DFT results

formula & symmetry & system & method & remark & result \\
\hline
Ba$_{2}$BiTaO$_{6}$ & R$\bar{3}$ & Mg$_{Bi}$, on 1 of 4 sublattice sites & PBEsol & doubtful & substitution energy -2.65 eV \\
CrIr (11$\bar{2}$0) surface & P$\bar{6}$m2 & film thickness 6.6 Å & HSE06 & - & theoretical band gap 0.00 eV \\